Computed values

- AuTaO3 (space group R-3c, no. 167): SevenNet-l3i5+D3(BJ) (machine-learned potential) lowest zone-center optical phonon frequency (negative if imaginary) -29.92 cm-1
- Rh7Pt (space group Fm-3m, no. 225): DFT (PBEsol) lowest zone-center optical phonon frequency (negative if imaginary) 125.0 cm-1, electron-phonon coupling strength λ 0.380, electron mean free path at room temperature 6.915 nm
- Mn6N (space group P-31m, no. 162), biaxial ε_∥ = +1.6%, (0001) plane: DFT (LDA) volume 9.7 Å^3/atom
- Sr2ScAgO4 (space group P4/mmm, no. 123): DFT (PBEsol) single-crystal elastic constant C13 41.62 GPa, single-crystal elastic constant C33 229.2 GPa, single-crystal elastic constant C44 5.35 GPa, polycrystalline Poisson's ratio ν (Hill average) 0.365
- Mg2Pb3S4Se (space group R3m, no. 160): hybrid DFT (HSE06) computed band gap 1.68 eV
- WPd3 (space group I4/mmm, no. 139), lattice parameters set to NbPd3 values: DFT (PBEsol) (remark: without LO-TO splitting) ω_max(Γ) 214 cm-1
- RhCd2 (space group P4/mmm, no. 123): DFT (PBEsol) isotropic aggregate V_S 2.299 km s⁻¹, elastic Debye temperature θ_D 280.4 K
- ScPt2Zn (space group P4/mmm): MS-PBEl volume 15.8 Å^3/atom